Simulation summary

amorphous In-Ga-Zn oxide (In:Ga:Zn = 1:3:2), Ga atom (bonded to 4 O at 1.87 to 1.96 Å), defect-free, quenched sample 2 by r²SCAN (remark: such values missed their lab check; a learned potential made the glass; the sign means little, as η is near 1) -> quadrupole interaction constant C_Q of the ⁷¹Ga nucleus -16.2 MHz, EFG asymmetry parameter η 0.93
3C-SiC, H at an interstitial site, 3C polytype, charge 0, spin 1/2, about Cs symmetry, nucleus: C with 4 Si at 1.89 Å, 6.11 Å from the atom with the most spin, mean of 3 alike by r²SCAN on HSE06 geometries (remark: this charge is never the stable one; the cell is far too small for this state) -> N↑ − N↓ in the atom's Voronoi cell 0.002 electrons
surface reaction HI* + F* → HF* + I* on the Rh(111) surface by rev-vdW-DF2 (remark: this method missed its lab check; no saddle, as the path falls straight to the products; the top lies below the separated reactants or products) -> activation energy along the proposed path, from separately adsorbed reactants -0.09 eV
a-InZnO (In:Zn = 1:5), O atom (neighbours Zn at 1.91 Å (which has 3 O), Zn at 2.01 Å (3 O), In at 2.18 Å (5 O), In at 2.26 Å (5 O); 2.08 Å from the defect) at an O vacancy holding one H (charge -1; as H on metal; the missing O was bonded to 1 In and 3 Zn; nearest metals Zn at 1.8 Å, Zn at 2.2 Å, In at 2.3 Å, Zn at 2.5 Å and Zn at 3.1 Å) by LAK ΔSCF on r²SCAN geometries (remark: not checked against measurements; a learned potential made the glass; it may ionize in a larger cell; metals trap two of the electrons, and in HSE06 such forms are almost never as stable as charge +1; without the cell's charged background, about 0.2 eV higher per unit of positive charge) -> EB(O 1s) − ⟨EB(O 1s, defect-free film)⟩ -0.23 eV